With HSE06 on r²SCAN geometries, we obtain for a Ga atom (neighbours O at 1.88, 1.91, 1.95, 1.99 and 2.17 Å; nearest metal Zn at 3.07 Å; 4.42 Å from the defect) at an O vacancy (charge +1; the missing O was bonded to 3 In and 1 Ga; nearest metals In at 2.1 Å, In at 2.2 Å, In at 2.3 Å, Ga at 2.3 Å and Ga at 3.3 Å) in amorphous-phase InGaZnO₄ (remark: a learned potential made the glass; it may ionize in a larger cell; this form is never the stable one in HSE06) a net s spin on the atom (in its PAW sphere) of 0.005 electrons, a net p spin on the atom (in its PAW sphere) of 0.004 electrons and a net d spin on the atom (in its PAW sphere) of 0.001 electrons.